First-principles data

r2SCAN predicts that the Ni-Zn compound Ni3Zn [Cmmm] has a CIELAB lightness of 84, a CIELAB a* of 0.00, a CIE b* of 4 and a chroma C* of 4.